Calculated properties

Formula & Symmetry & Case & Theory & Remark & Substitutional energy [eV] \\
\hline
Mg$_3$CdTe$_4$ & P$\bar{4}$m2 & Sb substitutional on Te (next to 2 Cd and 2 Mg), 1 out of 16 & r²SCAN+D3(BJ) & doubtful & 2.2 \\
V$_7$Cr & I4/mmm & Ni substitutional on Cr, 1 out of 4 & optPBE-vdW & doubtful: it includes the strain energy of another functional's geometry & -0.6 \\
In2Al & C2/c & Cd substituting for Al, 1 in 8 & BLYP & doubtful: it includes the strain energy of another functional's geometry & 0.0 \\
clinopyroxene MgGeO$_3$ & C2/c & Ca substitutional on Mg (site 2 of 2), 1 out of 8 & DFT (r2SCAN) & - & -0.5 \\